{"formula": "hexagonal AgPd", "sg": "P-6m2", "xc": "DFT-PBEsol", "formation energy per atom [eV/atom]": -0.05}
{"formula": "rhombohedral ZnCd4Se2Te3", "sg": "R3m", "xc": "DFT-PBEsol", "formation energy per atom [eV/atom]": -0.42}
{"formula": "monoclinic SnBa4SiTe8", "sg": "Pm", "xc": "MACE-MPA-0 (machine-learned potential)", "remark": "without LO-TO splitting", "highest optical phonon frequency at Γ [1/cm]": 344}
{"formula": "Zr2AuAg", "sg": "P4/mmm", "xc": "DFT-PBEsol", "average DOS within approximately ±0.2 eV of the Fermi level [states/eV per atom]": 1.075, "avg. Fermi velocity vF [10⁵ m/s]": 4.554, "G_Hill [GPa]": 36.22, "E_VRH [GPa]": 99.12, "elastic tensor component C11 [GPa]": 137.8, "elastic tensor component C12 [GPa]": 106.1}